Calculated properties

SevenNet-0 (machine-learned potential) gives Zr2TaC2N in P3m1 (remark: without LO-TO splitting) a highest optical phonon frequency at Γ of 563 cm⁻¹. PET-MAD-S 1.6 (machine-learned potential) gives MgHg2S3 in Imm2 (remark: without LO-TO splitting) a highest optical phonon frequency at Γ of 348 cm⁻¹. PBEsol gives PdNiZnIn in F-43m (remark: without LO-TO splitting) a highest optical phonon frequency at Γ of 192 cm⁻¹. PBEsol gives W2Mo13 in P-1 (remark: without LO-TO splitting) a highest optical phonon frequency at Γ of 253 cm⁻¹. PBEsol gives Sn2Ge3SeTe4 in Imm2 (remark: without LO-TO splitting) a highest optical phonon frequency at Γ of 160 cm⁻¹. PET-MAD-S 1.6 (machine-learned potential) gives PdAl4Si in I41/amd (remark: without LO-TO splitting) a highest optical phonon frequency at Γ of 372 cm⁻¹. PET-OMat-S (machine-learned potential) predicts that La3Fe2N3P2 in I4/mmm (remark: without LO-TO splitting) has a highest optical phonon frequency at Γ of 710 cm⁻¹. EAM (force field) gives PtPd4Ni4 in I4/mmm (remark: without LO-TO splitting) a highest optical phonon frequency at Γ of 223 cm⁻¹. PET-OMat-S (machine-learned potential) predicts that La4Ag3Sn in I4/mmm (remark: without LO-TO splitting) has a highest optical phonon frequency at Γ of 126 cm⁻¹. MACE-MPA-0 (machine-learned potential) gives CaNi2Ga in P63/mmc (remark: without LO-TO splitting) a highest optical phonon frequency at Γ of 231 cm⁻¹. PET-OMat-S (machine-learned potential) predicts that Y3Se2 in R-3c (remark: without LO-TO splitting) has a highest optical phonon frequency at Γ of 211 cm⁻¹. PBEsol predicts that MgCdZn3Te5 in R3m (remark: without LO-TO splitting) has a highest optical phonon frequency at Γ of 280 cm⁻¹. MACE-MPA-0 (machine-learned potential) predicts that CsCdTlCl6 in P312 (remark: without LO-TO splitting) has a highest optical phonon frequency at Γ of 240 cm⁻¹. MACE-MPA-0 (machine-learned potential) predicts that RhAsTe in P21/c (remark: without LO-TO splitting) has a highest optical phonon frequency at Γ of 226 cm⁻¹. PET-OMAD-S (machine-learned potential) gives AgCu3Al2 in P3m1 (remark: without LO-TO splitting) a highest optical phonon frequency at Γ of 305 cm⁻¹. PBEsol predicts that GaAl3P2Sb2 in Cm (remark: without LO-TO splitting) has a highest optical phonon frequency at Γ of 423 cm⁻¹.